DFT results

At the r²SCAN level, an O atom (bonded to 2 Ga and 1 Zn; 3.05 Å from the defect) at interstitial H (charge -1; as a hydroxyl; nearest metals Ga at 2.3 Å, Zn at 2.4 Å, Ga at 2.6 Å, Ga at 3.1 Å and Zn at 3.2 Å) in non-crystalline Ga-Zn oxide of metal composition Ga:Zn = 5:1 (remark: such values missed their lab check; a learned potential made the glass; metals trap two of the electrons) shows a ¹⁷O NMR quadrupolar coupling parameter C_Q of 4.69 MHz and a quadrupolar asymmetry parameter ηQ of 0.86. At the r²SCAN level, an O atom (bonded to 2 In and 1 Ga; to 3 In and 1 Ga without the defect; 2.66 Å from the defect) at an O vacancy with one H 3.6 Å away (charge -1; as H on metal; the missing O was bonded to 2 In, 1 Ga and 1 Zn; the metals nearest to the vacant site are Zn at 1.8 Å, In at 1.8 Å, Zn at 2.5 Å, In at 2.7 Å and In at 3.5 Å) in amorphous In-Ga-Zn oxide (In:Ga:Zn = 4:1:1) (remark: such values missed their lab check; a learned potential made the glass; it may ionize in a larger cell; metals trap two of the electrons, and in HSE06 such forms are almost never as stable as charge +1) shows a ¹⁷O NMR quadrupolar coupling parameter C_Q of 3.66 MHz and a quadrupolar asymmetry parameter ηQ of 0.29.